Simulation summary

Within r2SCAN+rVV10, a free-standing (100) film of 3 cation layers cut from tetragonal (P42/nmc) Hf0.5Zr0.5O2 (indexed on a 3.6 × 3.6 × 5.2 Å cell, Hf and Zr in alternate planes, bare) (remark: not checked against measurements; the film left that phase as it relaxed, and what it became depends on the search; the k-mesh can miss a band edge) is found to have an ionization energy of the surface with the higher vacuum level of 7.84 eV and a calculated E_gap (counting any surface states) of 4.6 eV.
Within HSE06 on r2SCAN+rVV10 geometries, a free-standing (010) film of 2 cation layers cut from polar orthorhombic (Pca21) ZrO2 (polar axis c, with 2 × (O replaced by 2 F) on each face per 27 Å² cell) (remark: this method missed its lab check; it may have no barrier to the lower form; only metastable; the k-mesh can miss a band edge) is found to have a depth of the bulk valence band maximum below the average of the two surface vacuum levels of 10.82 eV.
Within one-shot HSE06 on r2SCAN+rVV10 orbitals and geometries, a free-standing (-111) film of 6 cation layers cut from monoclinic (P21/c) ZrO2 (bare, doped with 1 Ba for Zr and 1 O vacancy per 44 Å² cell, dopants in the outermost cation layer) (remark: not checked against measurements; the k-mesh can miss a band edge) is found to have an ionisation energy I for the face near the dopant sites of 5.85 eV, an IP (far surface) of 7.60 eV, an E_vac − E_CBM at the surface near the dopants of 0.77 eV, an E_vac − E_CBM at the far surface of 2.52 eV and a calculated E_gap (counting any surface states) of 5.1 eV.
Within r2SCAN+rVV10, an unsupported (111) nanosheet comprising 6 cationic layers of orthorhombic Pca21-HfO₂ (Si-doped in the outermost cation plane of the negative polar face, 1 Hf replaced per 1×2 cell of 90 Å², 2 H⁺ per cell added to that face and 2 OH⁻ to the positive face, polar axis c) (remark: not checked against measurements; sensitive to the arrangement of H; the k-mesh can miss a band edge) is found to have an ionization potential (IP) on the positive-polarization side of 6.43 eV, an ionisation energy I of the surface with negative bound charge of 6.36 eV, a depth of the conduction band minimum below the vacuum level of the positive polar face of 1.95 eV, an electron affinity (negative polarization face) of 1.88 eV and a calculated E_gap (counting any surface states) of 4.5 eV.
a freestanding (010)-oriented monoclinic HfO₂ (P21/c) thin film with a thickness of 5 cation layers (bare surfaces) was studied in r2SCAN+rVV10 (remark: the same calculation in HSE06 missed its lab check; the k-mesh can miss a band edge), where its depth of the bulk valence band maximum below the average of the two surface vacuum levels equals 8.24 eV.
an unsupported (0001)-oriented slab of 6 cation layers from the P-3m1 hexagonal polymorph of La₂O₃ (indexed on a 3.9 × 3.9 × 6.1 Å cell, 2×2 cell, bare, doped with 1 Si for La and 1 N for O per 53 Å² cell, dopants in the middle layers) was studied in one-shot HSE06 on r2SCAN+rVV10 orbitals and geometries (remark: not checked against measurements; the k-mesh can miss a band edge), where its ionization energy of the surface with the higher vacuum level equals 5.85 eV, its ionisation energy I measured to the lower of the slab's two vacuum levels equals 5.54 eV, its electron affinity (E_vac − E_C), higher-E_vac face equals 1.26 eV, its depth of the conduction band minimum below the lower of the two surface vacuum levels equals 0.95 eV and its calculated E_gap (counting any surface states) equals 4.6 eV.